Simulation summary

Boltzmann equation in r2SCAN+U run on SrZnCrP₂O₈ (P-1, #2) finished: proportion of κ_lat due to intermode phonon tunnelling at room temperature (Boltzmann transport, r²SCAN+U) = 21.03 %, average frequency-normalised phonon broadening at room temperature from r2SCAN+U Boltzmann transport calculations = 3.03 %
Boltzmann equation in r2SCAN+U run on spinel magnesium cobaltite finished: proportion of κ_lat due to intermode phonon tunnelling at room temperature (Boltzmann transport, r²SCAN+U) = 1.60 %, r2SCAN+U Boltzmann-transport phonon thermal conductivity anisotropy factor (highest/lowest direction) at room temperature = 1.00, lattice thermal conductivity along the least conductive direction at room temperature (BTE, r2SCAN+U) = 68.74 W m⁻¹ K⁻¹, average frequency-normalised phonon broadening at room temperature from r2SCAN+U Boltzmann transport calculations = 0.38 %, average lattice thermal conductivity at room temperature (r2SCAN+U) = 68.7 W m⁻¹ K⁻¹
Boltzmann equation in r2SCAN+U run on dicalcium cuprate (Immm, #71) finished: proportion of κ_lat due to intermode phonon tunnelling at room temperature (Boltzmann transport, r²SCAN+U) = 3.74 %, mode-averaged phonon linewidth normalized by frequency at room temperature in r2SCAN with a Hubbard U correction = 2.1 %
Boltzmann equation in r2SCAN+U run on cobalt(II) iodate (P2₁, #4) finished: proportion of κ_lat due to intermode phonon tunnelling at room temperature (Boltzmann transport, r²SCAN+U) = 11.85 %, mode-averaged phonon linewidth normalized by frequency at room temperature in r2SCAN with a Hubbard U correction = 2.6 %
Boltzmann equation in r2SCAN+U run on α-copper(II) iodate finished: proportion of κ_lat due to intermode phonon tunnelling at room temperature (Boltzmann transport, r²SCAN+U) = 20.51 %, average frequency-normalised phonon broadening at room temperature from r2SCAN+U Boltzmann transport calculations = 3.54 %
Boltzmann equation in r2SCAN+U run on SrSCl (Immm) finished: proportion of κ_lat due to intermode phonon tunnelling at room temperature (Boltzmann transport, r²SCAN+U) = 3.90 %, r2SCAN+U Boltzmann-transport phonon thermal conductivity anisotropy factor (highest/lowest direction) at room temperature = 2.10, lattice thermal conductivity along the least conductive direction at room temperature (BTE, r2SCAN+U) = 2.58 W m⁻¹ K⁻¹, average frequency-normalised phonon broadening at room temperature from r2SCAN+U Boltzmann transport calculations = 2.60 %, κ_l,avg (300 K, phonon BTE, r2SCAN+U) = 3.60 W m⁻¹ K⁻¹
Boltzmann equation in r2SCAN+U run on chromium(II) phosphate (P2₁/c, #14) finished: proportion of κ_lat due to intermode phonon tunnelling at room temperature (Boltzmann transport, r²SCAN+U) = 6.27 %, average frequency-normalised phonon broadening at room temperature from r2SCAN+U Boltzmann transport calculations = 1.51 %
Boltzmann equation in r2SCAN+U run on LN-type zinc metatitanate finished: proportion of κ_lat due to intermode phonon tunnelling at room temperature (Boltzmann transport, r²SCAN+U) = 11.08 %, r2SCAN+U Boltzmann-transport phonon thermal conductivity anisotropy factor (highest/lowest direction) at room temperature = 1.13, lattice thermal conductivity along the least conductive direction at room temperature (BTE, r2SCAN+U) = 5.25 W m⁻¹ K⁻¹, average frequency-normalised phonon broadening at room temperature from r2SCAN+U Boltzmann transport calculations = 3.33 %, average lattice thermal conductivity at room temperature (r2SCAN+U) = 5.47 W m⁻¹ K⁻¹
Boltzmann equation in r2SCAN+U run on Fe₈Sr₁₂O₂₇ (P-1, #2) finished: proportion of κ_lat due to intermode phonon tunnelling at room temperature (Boltzmann transport, r²SCAN+U) = 21.83 %, average frequency-normalised phonon broadening at room temperature from r2SCAN+U Boltzmann transport calculations = 2.88 %
Boltzmann equation in r2SCAN+U run on V₂ScO₆ (Cm, #8) finished: proportion of κ_lat due to intermode phonon tunnelling at room temperature (Boltzmann transport, r²SCAN+U) = 16.00 %, mode-averaged phonon linewidth normalized by frequency at room temperature in r2SCAN with a Hubbard U correction = 4.2 %
Boltzmann equation in r2SCAN+U run on ZnCuBaF₇ (P2₁/c, #14) finished: proportion of κ_lat due to intermode phonon tunnelling at room temperature (Boltzmann transport, r²SCAN+U) = 20.60 %, average frequency-normalised phonon broadening at room temperature from r2SCAN+U Boltzmann transport calculations = 3.26 %
Boltzmann equation in r2SCAN+U run on AuAsO₄ (C2/c, #15) finished: proportion of κ_lat due to intermode phonon tunnelling at room temperature (Boltzmann transport, r²SCAN+U) = 2.80 %, r2SCAN+U Boltzmann-transport phonon thermal conductivity anisotropy factor (highest/lowest direction) at room temperature = 3.13, lattice thermal conductivity along the least conductive direction at room temperature (BTE, r2SCAN+U) = 3.99 W m⁻¹ K⁻¹, mode-averaged phonon linewidth normalized by frequency at room temperature in r2SCAN with a Hubbard U correction = 1.5 %, average lattice thermal conductivity at room temperature (r2SCAN+U) = 8.67 W m⁻¹ K⁻¹
Boltzmann equation in r2SCAN+U run on V₆Ag₁₁O₂₆ (P-1, #2) finished: proportion of κ_lat due to intermode phonon tunnelling at room temperature (Boltzmann transport, r²SCAN+U) = 34.23 %, average frequency-normalised phonon broadening at room temperature from r2SCAN+U Boltzmann transport calculations = 4.02 %
Boltzmann equation in r2SCAN+U run on Ba3SrMo4O16 (P1) finished: proportion of κ_lat due to intermode phonon tunnelling at room temperature (Boltzmann transport, r²SCAN+U) = 18.00 %, r2SCAN+U Boltzmann-transport phonon thermal conductivity anisotropy factor (highest/lowest direction) at room temperature = 1.23, lattice thermal conductivity along the least conductive direction at room temperature (BTE, r2SCAN+U) = 1.76 W m⁻¹ K⁻¹, average frequency-normalised phonon broadening at room temperature from r2SCAN+U Boltzmann transport calculations = 2.50 %, κ_l,avg (300 K, phonon BTE, r2SCAN+U) = 1.96 W m⁻¹ K⁻¹
Boltzmann equation in r2SCAN+U run on CdCu₂O₄ (I4₁/a, #88) finished: proportion of κ_lat due to intermode phonon tunnelling at room temperature (Boltzmann transport, r²SCAN+U) = 4.00 %, r2SCAN+U Boltzmann-transport phonon thermal conductivity anisotropy factor (highest/lowest direction) at room temperature = 1.26, lattice thermal conductivity along the least conductive direction at room temperature (BTE, r2SCAN+U) = 8.50 W m⁻¹ K⁻¹, average frequency-normalised phonon broadening at room temperature from r2SCAN+U Boltzmann transport calculations = 1.50 %, average lattice thermal conductivity at room temperature (r2SCAN+U) = 9.20 W m⁻¹ K⁻¹
Boltzmann equation in r2SCAN+U run on GaFeMgO₄ (Imma, #74) finished: proportion of κ_lat due to intermode phonon tunnelling at room temperature (Boltzmann transport, r²SCAN+U) = 2.45 %, mode-averaged phonon linewidth normalized by frequency at room temperature in r2SCAN with a Hubbard U correction = 1.6 %